Calculated properties

According to r²SCAN, monoclinic BaF5Y (P21/m, #11) has a ⟨q_Bader⟩(Ba) of 1.74 e, a ⟨q_Bader⟩(Y) of 2.40 e and a ⟨q_Bader⟩(F) of -0.83 e.

According to r2SCAN+rVV10, triclinic C22H13BrO3 (P-1, #2) has a ⟨q_Bader⟩(C) of 0.12 e, a ⟨q_Bader⟩(H) of 0.07 e, a ⟨q_Bader⟩(O) of -1.18 e and a ⟨q_Bader⟩(Br) of -0.04 e.

At the r2SCAN+rVV10 level, 2H-NbSe2 (P63/mmc, #194) shows a ⟨q_Bader⟩(Nb) of 1.53 e and a ⟨q_Bader⟩(Se) of -0.77 e.

According to r²SCAN, cubic C3K4N6Sr (Im-3m, #229) has a ⟨q_Bader⟩(K) of 0.82 e, a ⟨q_Bader⟩(Sr) of 1.62 e, a ⟨q_Bader⟩(C) of 1.64 e and a ⟨q_Bader⟩(N) of -1.64 e.

At the r²SCAN level, monoclinic InPd4Pt3 (C2/m, #12) shows a ⟨q_Bader⟩(Pd) of -0.03 e, a ⟨q_Bader⟩(Pt) of -0.28 e and a ⟨q_Bader⟩(In) of 0.95 e.

At the r2SCAN+U+rVV10 level, FePdBr7 (Pc) shows a ⟨q_Bader⟩(Fe) of 1.40 e, a ⟨q_Bader⟩(Pd) of 0.67 e and a ⟨q_Bader⟩(Br) of -0.30 e.

According to r²SCAN, InZrF5 (C2/c) has a ⟨q_Bader⟩(In) of 0.96 e, a ⟨q_Bader⟩(Zr) of 2.88 e and a ⟨q_Bader⟩(F) of -0.77 e.

According to r²SCAN, tetragonal Cu3P8Zr4 (P-4m2, #115) has a ⟨q_Bader⟩(Zr) of 1.77 e, a ⟨q_Bader⟩(Cu) of 0.18 e and a ⟨q_Bader⟩(P) of -0.95 e.

According to r2SCAN+rVV10, K3NaTl2Br6 (C2/m) has a ⟨q_Bader⟩(K) of 0.84 e, a ⟨q_Bader⟩(Na) of 0.89 e, a ⟨q_Bader⟩(Tl) of 0.66 e and a ⟨q_Bader⟩(Br) of -0.79 e.

At the r²SCAN level, tetragonal CrFeMn2N (P4/mmm, #123) shows a ⟨q_Bader⟩(Cr) of 0.75 e, a ⟨q_Bader⟩(Mn) of 0.61 e, a ⟨q_Bader⟩(Fe) of -0.29 e and a ⟨q_Bader⟩(N) of -1.67 e.

According to r²SCAN, rhombohedral Al2Ba2Mg15 (R-3m, #166) has a ⟨q_Bader⟩(Ba) of 1.05 e and a ⟨q_Bader⟩(Al) of -1.64 e.

At the r2SCAN+rVV10 level, Na2SmTbSe4 (P2/m) shows a ⟨q_Bader⟩(Na) of 0.86 e, a ⟨q_Bader⟩(Sm) of 1.87 e, a ⟨q_Bader⟩(Tb) of 1.89 e and a ⟨q_Bader⟩(Se) of -1.37 e.